Computed values

compound & symmetry & system & theory & remark & energy of substitution [eV] \\
\hline
AlCoIrTi & F-43m & Mn incorporated on the Ir sublattice, substitution level 1/8 & AM05 & doubtful: it includes the strain energy of another functional's geometry & 1.01 \\
NiAs-type SnAu & - & Mo incorporated on the Sn sublattice, substitution level 1/16 & r2SCAN meta-GGA & doubtful & 2.69 \\
Ni2HfSi2 & I4/mmm & Cd incorporated on the Ni sublattice, substitution level 1/10 & r2SCAN meta-GGA & - & 2.97 \\
Ga3AlN2P2 & P3m1 & O substituting for N (next to 1 Al and 3 Ga), 1 in 8 & r2SCAN meta-GGA & - & -1.67 \\
Ga4As3Bi & C2 & S substituting for As (site 1 of 2), 1 in 18 & r2SCAN meta-GGA & doubtful & 0.24 \\
MoVSe2Te2 & P3m1 & Cr substituting for V, 1 in 4 & r2SCAN+rVV10 & - & 0.93 \\
SnZnTi2 & I4/mmm & Zr incorporated on the Ti sublattice, substitution level 1/18 & r2SCAN+D3(BJ)-ATM+SOC & doubtful: it includes the strain energy of another functional's geometry & -0.05 \\
Ir4ZrCaSi4 & P4/mmm & Bi incorporated on the Si sublattice (site 2 of 2), substitution level 1/16 & HSE06 hybrid DFT & doubtful: it includes the strain energy of another functional's geometry & 3.01 \\